First-principles data

compound & case & functional & remark & O 1s binding energy shift without final-state effects, relative to the O average in the defect-free film [eV] & ΔE$_B$(O 1s, initial state) with respect to the same site in the defect-free cell [eV] \\
\hline
amorphous InGaZnO$_4$ generated with a cooling rate of 3 K/ps & O atom (bonded to 2 In, 1 Ga and 1 Zn; 3.67 Å from the defect) at an O vacancy holding one H (charge -1; as H on metal; the missing O was bonded to 2 In and 1 Zn; nearest metals In at 1.8 Å, In at 1.8 Å, Zn at 2.0 Å, Ga at 3.0 Å and Ga at 3.4 Å) & DFT-r2SCAN & not checked against measurements; a learned potential made the glass; metals trap two of the electrons, and in HSE06 such forms are almost never as stable as charge +1; without the cell's charged background, about 0.2 eV higher per unit of positive charge; with the core hole its sign may differ & 0.19 & 0.19 \\
amorphous InGaZnO_x (In/Ga/Zn molar ratio 4/2/3) & O atom (bonded to 1 In, 2 Ga and 1 Zn; 2.92 Å from the defect) at an O vacancy holding two H (charge 0; as two H on metals; the missing O was bonded to 3 In; nearest metals In at 2.0 Å, In at 2.2 Å, In at 2.3 Å, Ga at 3.0 Å and Zn at 3.1 Å) & DFT-r2SCAN & not checked against measurements; a learned potential made the glass; with the core hole its sign may differ & 0.61 & -0.10 \\
amorphous InGaZnO_x (In/Ga/Zn molar ratio 2/1/1) & O atom (bonded to 2 In, 1 Ga and 1 Zn; 3.35 Å from the defect) at interstitial H (charge +1; as a hydroxyl; nearest metals In at 2.6 Å, In at 2.8 Å, Ga at 2.8 Å, In at 2.9 Å and Ga at 3.1 Å) & DFT-r2SCAN & not checked against measurements; a learned potential made the glass; without the cell's charged background, about 0.2 eV higher per unit of positive charge; with the core hole its sign may differ & -0.08 & 0.04 \\
amorphous InGaZnO_x (In/Ga/Zn molar ratio 1/2/1) & O atom (bonded to 1 In and 2 Ga; 3.50 Å from the defect) at interstitial H (charge -1; as a hydroxyl; nearest metals In at 2.5 Å, In at 2.6 Å, In at 2.6 Å, Ga at 2.9 Å and In at 3.0 Å) & DFT-r2SCAN & not checked against measurements; a learned potential made the glass; it may ionize in a larger cell; metals trap two of the electrons, and in HSE06 such forms are almost never as stable as charge +1; includes a lasting rearrangement of the glass; without the cell's charged background, about 0.2 eV higher per unit of positive charge; with the core hole its sign may differ & -0.04 & 0.10 \\
amorphous InGaZnO_x (In/Ga/Zn molar ratio 3/1/1) & O atom (bonded to 4 In; 2.57 Å from the defect) at an O vacancy (charge 0; the missing O was bonded to 4 In; nearest metals In at 1.9 Å, In at 2.0 Å, In at 2.6 Å, In at 2.6 Å and In at 3.6 Å) & DFT-r2SCAN & not checked against measurements; a learned potential made the glass; with the core hole its sign may differ & 0.08 & 0.40 \\
amorphous indium zinc oxide with an atomic In:Zn ratio of 1:1 & O atom (bonded to 3 In and 1 Zn; 3.70 Å from the defect) at interstitial H (charge +1; as a hydroxyl; nearest metals In at 2.6 Å, In at 2.6 Å, In at 2.7 Å, In at 2.8 Å and In at 2.8 Å) & DFT-r2SCAN & not checked against measurements; a learned potential made the glass; includes a lasting rearrangement of the glass; without the cell's charged background, about 0.2 eV higher per unit of positive charge; with the core hole its sign may differ & 0.54 & 0.22 \\
amorphous gallium zinc oxide with an atomic Ga:Zn ratio of 1:5 & O atom (bonded to 2 Ga and 1 Zn; 3.46 Å from the defect) at interstitial H (charge -1; as H on metal; nearest metals Ga at 1.6 Å, Zn at 2.0 Å, Zn at 2.8 Å, Zn at 2.9 Å and Zn at 3.1 Å) & DFT-r2SCAN & not checked against measurements; a learned potential made the glass; usually not the lowest form at this charge; includes a lasting rearrangement of the glass; without the cell's charged background, about 0.2 eV higher per unit of positive charge; with the core hole its sign may differ & 0.29 & 0.09 \\
amorphous gallium zinc oxide with an atomic Ga:Zn ratio of 1:2 & O atom (neighbours Ga at 1.81 Å (which has 4 O), Zn at 1.91 Å (4 O), Zn at 1.93 Å (4 O); 2.6 Å from the defect) at interstitial H (charge -1; as H on metal; nearest metals Zn at 1.6 Å, Zn at 1.8 Å, Zn at 2.8 Å, Zn at 3.2 Å and Ga at 3.3 Å) & DFT-r2SCAN & not checked against measurements; a learned potential made the glass; usually not the lowest form at this charge; includes a lasting rearrangement of the glass; without the cell's charged background, about 0.2 eV higher per unit of positive charge; with the core hole its sign may differ & 0.09 & -0.95 \\
amorphous InGaZnO_x (In/Ga/Zn molar ratio 1/3/6) & O atom (neighbours Zn at 1.82 Å (which has 4 O), Ga at 1.82 Å (4 O), Zn at 1.94 Å (4 O); 3.88 Å from the defect) at an O vacancy holding one H (charge -1; as H on metal; the missing O was bonded to 1 In, 2 Ga and 1 Zn; nearest metals Ga at 1.7 Å, Ga at 1.7 Å, Zn at 1.9 Å, In at 2.6 Å and Ga at 3.2 Å) & DFT-r2SCAN & not checked against measurements; a learned potential made the glass; metals trap two of the electrons, and in HSE06 such forms are almost never as stable as charge +1; without the cell's charged background, about 0.2 eV higher per unit of positive charge; with the core hole its sign may differ & -0.56 & -0.45 \\
amorphous In-Ga oxide (In:Ga = 1:5) & O atom (bonded to 3 Ga; 3.70 Å from the defect) at an O vacancy holding one H (charge -1; as H on metal; the missing O was bonded to 1 In and 2 Ga; nearest metals Ga at 1.9 Å, In at 2.0 Å, Ga at 2.4 Å, Ga at 3.4 Å and Ga at 3.6 Å) & DFT-r2SCAN & not checked against measurements; a learned potential made the glass; metals trap two of the electrons, and in HSE06 such forms are almost never as stable as charge +1; without the cell's charged background, about 0.2 eV higher per unit of positive charge; with the core hole its sign may differ & 0.75 & 0.09 \\
amorphous In-Ga-Zn oxide (In:Ga:Zn = 1:1:2) & O atom (bonded to 2 In and 1 Ga; 3.19 Å from the defect) at an O vacancy (charge +2; the missing O was bonded to 1 In, 1 Ga and 2 Zn; nearest metals Zn at 2.4 Å, In at 2.5 Å, Zn at 2.7 Å, Zn at 2.9 Å and Ga at 3.0 Å) & DFT-r2SCAN & not checked against measurements; a learned potential made the glass; includes a lasting rearrangement of the glass; without the cell's charged background, about 0.2 eV higher per unit of positive charge; with the core hole its sign may differ & -0.83 & 0.24 \\
amorphous Ga-Zn oxide (Ga:Zn = 5:1) & O atom (bonded to 1 Ga and 3 Zn; 3.66 Å from the defect) at interstitial H (charge +1; as a hydroxyl; nearest metals Ga at 2.5 Å, Zn at 2.6 Å, Ga at 2.8 Å, Ga at 3.4 Å and Zn at 3.5 Å) & DFT-r2SCAN & not checked against measurements; a learned potential made the glass; includes a lasting rearrangement of the glass; without the cell's charged background, about 0.2 eV higher per unit of positive charge; with the core hole its sign may differ & -0.44 & 0.01 \\
amorphous InGaZnO_x (In/Ga/Zn molar ratio 5/1/3) & O atom (bonded to 3 In and 1 Zn; 2.36 Å from the defect) at an O vacancy (charge 0; the missing O was bonded to 3 In; nearest metals In at 2.0 Å, Zn at 2.2 Å, In at 2.4 Å, In at 2.5 Å and In at 2.9 Å) & DFT-r2SCAN & not checked against measurements; a learned potential made the glass; the structure isn't a minimum in HSE06; it may ionize in a larger cell; with the core hole its sign may differ & 0.15 & 0.46 \\
amorphous InGaZnO_x (In/Ga/Zn molar ratio 1/3/2) & O atom (bonded to 1 In, 1 Ga and 2 Zn; 2.18 Å from the defect) at interstitial H (charge -1; as a hydroxyl; nearest metals Zn at 2.4 Å, Zn at 2.5 Å, Zn at 2.8 Å, In at 2.9 Å and Ga at 2.9 Å) & DFT-r2SCAN & not checked against measurements; a learned potential made the glass; metals trap two of the electrons, and in HSE06 such forms are almost never as stable as charge +1; without the cell's charged background, about 0.2 eV higher per unit of positive charge; with the core hole its sign may differ & -0.80 & -0.38 \\
amorphous In-Zn oxide (In:Zn = 1:3) & O atom (bonded to 3 In and 1 Zn; to 3 In and 2 Zn without the defect; 3.04 Å from the defect) at interstitial H (charge +1; as a hydroxyl; nearest metals Zn at 2.4 Å, Zn at 2.4 Å, Zn at 2.5 Å, Zn at 2.9 Å and Zn at 2.9 Å) & DFT-r2SCAN & not checked against measurements; a learned potential made the glass; without the cell's charged background, about 0.2 eV higher per unit of positive charge; with the core hole its sign may differ & -0.30 & -0.24 \\
amorphous Ga$_2$O$_3$ & O atom (bonded to 3 Ga; 2.59 Å from the defect) at an O vacancy (charge +2; the missing O was bonded to 3 Ga; nearest metals Ga at 2.3 Å, Ga at 2.4 Å, Ga at 2.7 Å, Ga at 3.0 Å and Ga at 3.3 Å) & DFT-r2SCAN & not checked against measurements; a learned potential made the glass; without the cell's charged background, about 0.2 eV higher per unit of positive charge; with the core hole its sign may differ & 0.85 & 0.51 \\
amorphous In-Zn oxide (In:Zn = 1:5) & O atom (bonded to 1 In and 3 Zn; 3.64 Å from the defect) at an O vacancy holding one H (charge +1; as H on metal; the missing O was bonded to 3 In; nearest metals In at 2.1 Å, In at 2.2 Å, In at 2.9 Å, In at 3.5 Å and Zn at 3.6 Å) & DFT-r2SCAN & not checked against measurements; a learned potential made the glass; without the cell's charged background, about 0.2 eV higher per unit of positive charge; with the core hole its sign may differ & 0.24 & -0.07 \\
amorphous In-Ga-Zn oxide (In:Ga:Zn = 5:1:6) & O atom (bonded to 2 In and 1 Zn; 3.66 Å from the defect) at an O vacancy (charge +2; the missing O was bonded to 1 In, 1 Ga and 2 Zn; nearest metals Zn at 2.0 Å, Ga at 2.1 Å, In at 2.3 Å, Zn at 2.8 Å and Zn at 3.0 Å) & DFT-r2SCAN & not checked against measurements; a learned potential made the glass; without the cell's charged background, about 0.2 eV higher per unit of positive charge; with the core hole its sign may differ & 0.10 & 0.19 \\
amorphous indium gallium oxide with an atomic In:Ga ratio of 3:1 & O atom (bonded to 4 In; 3.53 Å from the defect) at interstitial H (charge -1; as a hydroxyl; nearest metals In at 2.6 Å, Ga at 2.8 Å, Ga at 2.8 Å, In at 2.9 Å and Ga at 3.0 Å) & DFT-r2SCAN & not checked against measurements; a learned potential made the glass; it may ionize in a larger cell; metals trap two of the electrons, and in HSE06 such forms are almost never as stable as charge +1; without the cell's charged background, about 0.2 eV higher per unit of positive charge; with the core hole its sign may differ & 0.41 & -0.25 \\
amorphous In-Ga-Zn oxide (In:Ga:Zn = 3:1:2) & O atom (bonded to 1 In, 2 Ga and 1 Zn; to 2 In and 2 Zn without the defect; 2.40 Å from the defect) at interstitial H (charge -1; as H on metal; nearest metals Zn at 1.8 Å, In at 1.9 Å, Zn at 2.5 Å, In at 2.7 Å and Ga at 3.3 Å) & DFT-r2SCAN & not checked against measurements; a learned potential made the glass; usually not the lowest form at this charge; includes a lasting rearrangement of the glass; without the cell's charged background, about 0.2 eV higher per unit of positive charge; with the core hole its sign may differ & -0.07 & -0.20 \\